First-principles data

Sc4IrCuAl2 (R-3m), -1% biaxial strain in the (0001) plane
functional: DFT-PBEsol
DOS near EF (about ±0.2 eV): 0.608 states/eV per atom